* NaAlP₂Se₆ (space group C2): MACE-MPA-0+D3(BJ) (machine-learned potential) bulk modulus 30 GPa
* Mg₂CoCu₃O₆ (space group Pm): r²SCAN (remark: doubtful: the cell and its end members may not have kept one structure) energy of mixing from MgCu2O3 and MgCo2O3 in the Pmmn structure -1.888 meV/atom
* Sn4SbAs2 (space group I-42m), In substituting for Sb, 1 in 5: HSE12 density of states within about 0.4 eV of the Fermi level 0.205 states/eV per atom
* Zr₂PdGe₂ (space group C2/m), Sn atom occupying a Ge lattice site (next to 1 Ge, 3 Pd and 5 Zr), 1 in every 12 substituted: r²SCAN substitution energy 0.95 eV